Simulation summary

Within r2SCAN+rVV10, GeSeS (#24) is found to have a calculated E_g of 2.1 eV. Within GW (G0W0@r2SCAN), B2P2O7F2 (#143) is found to have a calculated E_g of 11.0 eV.